Calculated properties

Crystal & Symmetry & Case & Method & Remark & Result \\
\hline
CoFe$_2$Ge & F$\bar{4}$3m, No. 216 & - & OFR2 & - & reflectance (589 nm) 64.66 %; refractive index at a wavelength of 589 nm 2.803; k at 589 nm 4.155; refractive index at a wavelength of 193 nm 2.177; k at 193 nm 2.026 \\
C15 Cr$_2$Nb & Fd$\bar{3}$m, No. 227 & - & revTPSS & - & reflectance (589 nm) 65.71 %; refractive index at a wavelength of 589 nm 4.872; k at 589 nm 4.729; refractive index at a wavelength of 193 nm 0.890; k at 193 nm 2.846 \\
SnZr$_3$ & P6$_3$/mmc, No. 194 & - & GGA-PBEsol & - & reflectance (589 nm) 54.60 %; refractive index at a wavelength of 589 nm 3.039; refractive index at a wavelength of 193 nm 1.398; k at 193 nm 2.563 \\
Nb$_2$ZrN & P4/nmm, No. 129 & - & LAK & - & reflectance (589 nm) 56.76 %; refractive index at a wavelength of 589 nm 2.573; k at 589 nm 3.322; refractive index at a wavelength of 193 nm 1.452; k at 193 nm 2.152 \\
ordered Mg$_{0.75}$Zn$_{0.25}$S & P$\bar{4}$3m, No. 215 & - & HSE03 & - & reflectance (589 nm) 12.80 %; refractive index at a wavelength of 589 nm 2.114; k at 589 nm 0.000; refractive index at a wavelength of 193 nm 2.905; k at 193 nm 1.037 \\
CoRuMo & P6$_3$/mmc, No. 194 & - & r²SCAN & - & reflectance (589 nm) 68.33 %; refractive index at a wavelength of 193 nm 0.817 \\
TaNbCo8Cu2 & P-4m2 & 1 + 1 superlattice & OFR2 & doubtful & reflectance (589 nm) 59.89 %; refractive index at a wavelength of 589 nm 3.314; k at 589 nm 3.799; refractive index at a wavelength of 193 nm 0.867; k at 193 nm 2.236 \\
InGaPSb & P2221 & - & GGA-PBEsol & - & reflectance (589 nm) 38.87 %; refractive index at a wavelength of 589 nm 4.021; k at 589 nm 1.049; refractive index at a wavelength of 193 nm 0.891; k at 193 nm 2.355 \\
ordered Mg$_{0.75}$Zn$_{0.25}$Se & P$\bar{4}$3m, No. 215 & - & HSE03 & - & reflectance (589 nm) 15.28 %; refractive index at a wavelength of 589 nm 2.283; k at 589 nm 0.000; refractive index at a wavelength of 193 nm 2.546; k at 193 nm 1.756 \\
Ga$_2$Al$_2$N$_2$PAs & Cm, No. 8 & superlattice, 2/2 stacking & r²SCAN & - & reflectance (589 nm) 23.37 %; refractive index at a wavelength of 589 nm 2.853; k at 589 nm 0.215; refractive index at a wavelength of 193 nm 2.421; k at 193 nm 2.374 \\
IrSnPb & P4/mmm & 2 + 2 superlattice & mBEEF & - & reflectance (589 nm) 61.93 %; refractive index at a wavelength of 589 nm 2.660; k at 589 nm 3.815; refractive index at a wavelength of 193 nm 1.396; k at 193 nm 2.474 \\
Sn2MoWO8 & Imm2 & 1 + 1 superlattice & BEEF-vdW & - & reflectance (589 nm) 14.29 %; refractive index at a wavelength of 589 nm 2.175; k at 589 nm 0.263; refractive index at a wavelength of 193 nm 2.161; k at 193 nm 0.994 \\
Ag3Sn & Imm2 & - & r²SCAN & - & reflectance (589 nm) 75.72 %; refractive index at a wavelength of 589 nm 1.806; k at 589 nm 4.677; refractive index at a wavelength of 193 nm 0.923; k at 193 nm 1.581 \\
YbPdPtPb & P4/mmm & 2 + 2 superlattice & GGA-PBEsol & - & reflectance (589 nm) 65.31 %; refractive index at a wavelength of 589 nm 2.092; k at 589 nm 3.816; refractive index at a wavelength of 193 nm 1.263; k at 193 nm 1.772 \\
Bi$_2$SnNi & P3m1, No. 156 & - & GGA-PBEsol & - & reflectance (589 nm) 54.67 %; refractive index at a wavelength of 589 nm 2.685; k at 589 nm 3.180; refractive index at a wavelength of 193 nm 0.916; k at 193 nm 1.807 \\
NiPt$_2$Ta & I4/mmm, No. 139 & - & BEEF-vdW & - & reflectance (589 nm) 56.95 %; refractive index at a wavelength of 589 nm 5.101; k at 589 nm 3.189; refractive index at a wavelength of 193 nm 1.413; k at 193 nm 2.087 \\
PtNi4 & I4/m & - & r²SCAN & - & reflectance (589 nm) 69.61 %; refractive index at a wavelength of 589 nm 2.476; k at 589 nm 4.529; refractive index at a wavelength of 193 nm 1.388; k at 193 nm 1.751 \\
ZnMgC & P4/mmm, No. 123 & superlattice, 4/4 stacking & GGA-PBEsol & - & reflectance (589 nm) 34.80 %; refractive index at a wavelength of 589 nm 3.780; k at 589 nm 0.586; refractive index at a wavelength of 193 nm 1.975; k at 193 nm 2.612 \\
AlInGaScN$_4$ & P1, No. 1 & superlattice, 2/2 stacking & HSE06+BSE & - & reflectance (589 nm) 18.62 %; refractive index at a wavelength of 589 nm 2.518 \\
MgCdTe2 & Pmmm & 3 + 3 superlattice & r²SCAN & - & reflectance (589 nm) 36.80 %; refractive index at a wavelength of 589 nm 4.027; k at 589 nm 0.465; refractive index at a wavelength of 193 nm 1.495; k at 193 nm 2.355 \\
SnCdCuAgSe$_4$ & I$\bar{4}$, No. 82 & - & GGA-PBEsol & - & reflectance (589 nm) 23.02 %; refractive index at a wavelength of 589 nm 2.651; k at 589 nm 0.667; refractive index at a wavelength of 193 nm 1.784; k at 193 nm 1.937 \\
Nb5V5Pd2 & Pmmm & 1 + 1 superlattice & r²SCAN & - & reflectance (589 nm) 63.53 %; refractive index at a wavelength of 193 nm 0.936; k at 193 nm 2.610 \\
Cu$_6$PtNi & I4mm, No. 107 & superlattice, 1/1 stacking & GGA-PBEsol & - & reflectance (589 nm) 65.72 %; refractive index at a wavelength of 589 nm 2.196; k at 589 nm 3.926; refractive index at a wavelength of 193 nm 1.223; k at 193 nm 1.777 \\
Sr2CdSi & Amm2 & - & r2SCAN-L & - & reflectance (589 nm) 38.91 %; refractive index at a wavelength of 589 nm 2.511; k at 589 nm 2.028; refractive index at a wavelength of 193 nm 0.951; k at 193 nm 1.455 \\